DFT results

Sr<sub>2</sub>AgGa (space group Amm2), (010) surface plane, 9.1 Å thick by DFT (PBEsol) → surface energy σ 0.64 J/m²
MgV<sub>4</sub>GaC<sub>2</sub> (space group P-6m2), (11-20) surface plane, 4.4 Å thick by r2SCAN+D3(BJ)-ATM → surface energy σ 2.72 J/m²
NbIr (space group P4/mmm), (101) surface plane, 4.6 Å thick by r2SCAN meta-GGA (remark: doubtful: the cells may differ in a second way, such as a distortion that only some of them made, so their differences needn't come from the stated change) → surface energy σ 2.23 J/m²
PtSnSe (space group Pca2<sub>1</sub>), (100) surface plane, 12.5 Å thick by HSEsol+SOC (remark: doubtful: it includes the strain energy of another functional's geometry) → surface energy σ 1.17 J/m²
Sn2Ge3C (space group Imm2), (100) surface, 5.8 Å film by DFT (PBEsol) → surface energy σ 0.68 J/m²
InAl2B2As5 (space group Cm), (010) surface, 5.6 Å film by BEEF-vdW (remark: doubtful: it includes the strain energy of another functional's geometry) → surface energy σ 0.66 J/m²
KInGe<sub>2</sub>O<sub>6</sub> (space group C2/c), (001) surface plane, 5.4 Å thick by HSE06 hybrid DFT → surface energy σ 0.96 J/m²
YbSn3 (space group Pm-3m), (111) surface, 8.0 Å film by BEEF-vdW (remark: doubtful: it includes the strain energy of another functional's geometry) → surface energy σ 0.53 J/m²
CdBiSb (space group P3m1), (11-20) surface plane, 8.5 Å thick by DFT-LDA (remark: doubtful: it includes the strain energy of another functional's geometry) → surface energy σ 0.54 J/m²
RuRh<sub>2</sub>Ga<sub>3</sub> (space group P-3m1), (10-10) surface plane, 11.0 Å thick by SevenNet-l3i5 (machine-learned potential) → surface energy σ 1.76 J/m²
Ag<sub>2</sub>PdSnF<sub>8</sub> (space group P-1), (110) surface plane, 7.5 Å thick by vdW-DF-cx (remark: doubtful: it includes the strain energy of another functional's geometry) → surface energy σ 0.26 J/m²
HfZr<sub>2</sub>Ag (space group P4/mmm), (110) surface plane, 4.4 Å thick by HSE12s (remark: doubtful: it includes the strain energy of another functional's geometry) → surface energy σ 1.60 J/m²